| Crystal | System | Theory | Remark | Zero-point energy of the transition state minus that of the reactant state, with hydrogen [eV] | ΔE_ZPE‡ (forward, D) [eV] | ZPVE correction to the reverse reaction barrier with H [eV] | Change in reverse barrier height due to zero-point energy, D case [eV] | ZPE(final state) − ZPE(initial state), H isotope [eV] | Zero-point energy correction to the reaction energy, with deuterium [eV] |
|---|---|---|---|---|---|---|---|---|---|
| near-interface Si dangling bond with three O neighbours in SiO2/Si(001) (model 3) | 3.6 Å into the amorphous SiO2 from interface 2, total charge 0, reaction: Si-H + H′2 → Si-H′ + HH′ | r2SCAN | one path at one site in one model; only H's modes are counted; the same calculation in HSE06 missed its lab check | -0.015 | -0.010 | 0.055 | 0.039 | -0.069 | -0.049 |